[r2SCAN] Y2Au2In(1 1 0) slab (space group #127), outermost layer 2 In, subsurface Y: work function Φ = 4.26 eV
[r2SCAN] CaBe13(1 1 0) slab (space group #226), outermost layer Be, subsurface 2 Be: work function Φ = 4.51 eV
[r2SCAN] Y5MgCu4(0 0 1) slab (space group #123), outermost layer Mg, subsurface Y: work function Φ = 3.35 eV
[r2SCAN] CsCl-type YZn(1 1 1) slab, outermost layer Y, subsurface Zn: work function Φ = 2.52 eV
[r2SCAN+rVV10] La8GeSe3S4(0001) slab (space group #166), outermost layer a half layer of S, subsurface 4 La: work function Φ = 3.83 eV
[r2SCAN] YIrSi(1 0 0) slab (space group #62), outermost layer a half layer of Y, subsurface Ir: work function Φ = 2.43 eV
[r2SCAN] NbP (space group P-6m2), (0001) surface, ending in P over Nb: work function Φ = 5.22 eV
[r2SCAN] SrV6O11(10-11) slab (space group #194), outermost layer a half layer of O, subsurface V: work function Φ = 3.71 eV
[r2SCAN] FePd7(1 1 0) slab (space group #225), outermost layer 4 Pd, subsurface FePd3: work function Φ = 4.61 eV
[r2SCAN] Zr6InSn (space group P-6m2), (10-11) surface, ending in ZrIn over ZrSn: work function Φ = 3.82 eV
[r2SCAN] Li(O2)4(11-20) slab (space group #166), outermost layer LiO4, subsurface 4 O: work function Φ = 4.71 eV
[r2SCAN] PuRh2(1 1 0) slab (space group #227), outermost layer a half layer of PuRh, subsurface Rh, PuRh, Rh, PuRh, Rh, PuRh and Rh: work function Φ = 3.38 eV
[r2SCAN] ScIr3B2(10-10) slab (space group #191), outermost layer B, subsurface 2 Ir: work function Φ = 5.27 eV
[r2SCAN] C15 YAl2(1 1 1) slab, outermost layer a half layer of Y, subsurface Al: work function Φ = 3.50 eV
[r2SCAN] Mo2IrB2(1 0 0) slab (space group #58), outermost layer Mo, subsurface IrB2: work function Φ = 4.59 eV
[r2SCAN] Y4C7(0 1 0) slab (space group #14), outermost layer Y, subsurface C: work function Φ = 2.92 eV
[r2SCAN] Ni2NbSn(1 1 1) slab (space group #225), outermost layer Ni, subsurface Nb: work function Φ = 4.89 eV
[r2SCAN] NbPt2 (space group Immm), (110) surface, ending in NbPt2 over NbPt2: work function Φ = 4.86 eV
[r2SCAN] Ca2InGaN2(1 0 0) slab (space group #99), outermost layer a half layer of CaInN, subsurface CaGaN: work function Φ = 3.33 eV
[r2SCAN] Sc2FeRh5B2 (space group P4/mbm), (110) surface, ending in half a plane of Fe over ScRh2: work function Φ = 4.05 eV
[r2SCAN] ordered TiGe0.125Si0.875(0 0 1) slab (space group #2), outermost layer Ti4GeSi3, subsurface Ti4Si4: work function Φ = 3.96 eV
[r2SCAN] NiCu (space group Pmmn), (012) surface, ending in NiCu over NiCu: work function Φ = 4.95 eV
[r2SCAN] Mn3Co3Ga2(0 0 1) slab (space group #47), outermost layer MnGa, subsurface 2 Co: work function Φ = 4.58 eV
[r2SCAN] Ni(10-10) slab (space group #194), outermost layer Ni, subsurface 2 Ni: work function Φ = 4.72 eV; vs experiment: Ni (Fm-3m): work function 5.04 eV